Calculated properties

sublimation 1/2 Mg2(C9H20NSi)4(s) → MgC18H40N2Si2(g) (C9H20NSi has SMILES C[Si](C)(C)[N-]C1CCCCC1), molecular crystal, space group P-1, 1 formula unit per primitive cell | rev-vdW-DF2 (remark: this method missed its lab check on differences between like compounds) | ZPE correction to the sublimation energy -8.7 kJ/mol
Si in fcc Al at the Σ = 11 symmetric tilt boundary, GB plane (332), rotation axis [1-10], one solute atom per 1.12 nm² | r2SCAN (remark: only its sign was checked against measurements) | Rice-Wang change in work of separation per solute atom, solute left in its as-cleaved position (negative if embrittling) 0.06 eV | areal change in separation energy caused by the solute, with no solute rearrangement to other sites on the fracture surface 0.01 J m⁻²
initially bare W(110), then modified (added Cl: 4.7 per nm²), recoil ejection of WCl2 from the surface, kick along the outward normal to the group WCl2 as a whole with ligands that it shared with its neighbours, which has 10 W-W and 4 Cl-W bonds to the surface and whose W lies 1.83 Å below the highest atom, 0.85 nm² cell at 0 K | PBEsol on r2SCAN geometries (remark: the same calculation in r2SCAN missed its lab check on differences between elements' cohesive energies) | unrelaxed binding energy of WCl2 (cost of removal as a neutral unit, all atoms fixed) 13.46 eV
RuHF4 + H2 → RuH2F3 + HF protolysis transition state in the gas phase, doublet path | ωB97X-D3(BJ) (remark: spin-contaminated) | absolute frequency of the imaginary mode 1412 cm⁻¹ | r_Ru–H (extra reactant–reactant bond) 1.87 Å | bond order (Mayer) of the additional Ru···H bonding interaction between the reactants 0.23 | overall charge on the first reactant's atoms by Hirshfeld (stockholder) partitioning -0.12 e | net spin population (α − β) on the first reactant moiety 0.96
AlN(10-10) passivated with one OH group on every outermost Al and one H atom on every outermost N, band of the rock of CH3 bonded to Si (mixed with the bend of OH bonded to Al; the higher in wavenumber of 2 such; 4 modes per cell) at the reacting site after the step O-H* + SiMe3(NMe2) → O-SiMe3* + HNMe2, 0.9 nm² cell | r2SCAN+rVV10 (remark: not checked against measurements; the product may have lower forms) | surface-normal component of the infrared intensity per cell 37 km/mol
metathesis reaction RuCl4 + Zn(C2H5)2 → Ru(C2H5)Cl3 + Zn(C2H5)Cl in the gas phase | PW6B95-D3(BJ) on a saddle from the learned potential OrbMol-v2 (remark: not checked against measurements; DFT didn't confirm this saddle; a ground state's spin is unsure) | singlet transition-state energy without ZPE relative to the free reactants -29.3 kJ/mol
decomposition of surface-bound CH3OH to surface-bound CH3O and H on Mo(110) with 5.3 coadsorbed Cl atoms per nm², 1.12 nm² cell | harmonic transition-state theory on rev-vdW-DF2 (remark: this method missed its lab check on clean surfaces' barriers; the layer rearranges into a higher form than its reference, and a lower one may exist) | log10 of the forward rate coefficient in s⁻¹ at 200 °C 9.8 | log10 of the forward rate coefficient in s⁻¹ at 300 °C 10.4 | log10 of the forward rate coefficient in s⁻¹ at 400 °C 10.8 | base-10 logarithm of the per-site reverse rate constant in s⁻¹ at 300 °C and unit coverages -0.2
TiSi2 (space group #63), Hf diffusion by exchange with a vacancy, on Ti's site, paired with a vacancy of Ti, axes a < c < b | r2SCAN | QTAIM charge of Hf in the ground-state configuration 1.37 e | magnetic moment of Hf in the lowest-energy state 0 μB | defect-induced volume change upon relaxation, lowest-energy state 0.8 Å³ | minimum Hf-Si distance in the ground state 2.62 Å | minimum Hf-Ti distance in the ground state 3.30 Å
3C-SiC (space group #216), native C interstitial (C_{i}), 3C polytype, charge +2, D2d symmetry | PBEsol at r2SCAN's lattice | d(C–C) at the defect 1.274 Å
amorphous gallium zinc oxide with an atomic Ga:Zn ratio of 2:1, Ga atom (neighbours O at 1.84, 1.84, 1.84 and 1.92 Å; nearest metal Ga at 3.03 Å; 4.82 Å from the defect) at an O vacancy (charge +1; the missing O was bonded to 2 Ga and 1 Zn; nearest metals Ga at 1.7 Å, Ga at 1.8 Å, Zn at 2.1 Å, Zn at 3.1 Å and Ga at 3.3 Å) | HSE06 on r2SCAN geometries (remark: not checked against measurements; a learned potential made the glass; this method's Ga and In couplings were 30 to 70% too small in two measured radicals; the isotropic part lacks core polarization; this form is never the stable one in HSE06) | ⁶⁹Ga Fermi-contact hyperfine constant 77.7 MHz | principal value of A(⁶⁹Ga) with the smallest magnitude 75.7 MHz | intermediate-magnitude ⁶⁹Ga A-tensor principal component 76.0 MHz | principal value of A(⁶⁹Ga) with the largest magnitude 81.2 MHz
H-saturated diamond(111) surface with each top C bearing one H, etch step (*C)2CH2 + H(g) → (*C)CH3 + *C• (H• breaking the C-C back bond; once the site has reacted with 1 H2), 0.88 nm² cell | ωB97M-V//r2SCAN+rVV10 with a CCSD(T) cluster correction (remark: not checked against measurements) | adsorption energy before reaction (negative if bound) 0.07 eV
NiCl2* dissociation to NiCl* + Cl* on the (100) face of Ni-terminated δ-Ni2Si, axes chosen so that b < a < c, carrying 5.7 I per nm², 1.05 nm² cell | harmonic transition-state theory on r2SCAN+rVV10//rev-vdW-DF2 (remark: the same calculation in rev-vdW-DF2 missed its lab check on clean surfaces' barriers; the barrier may be too low, as DFT didn't follow the whole path) | base-10 logarithm of the per-site reverse rate constant in s⁻¹ at 300 °C and unit coverages 1.3 | log10 of the reactive sticking probability at 300 °C, assuming no blocking by the layer 0.0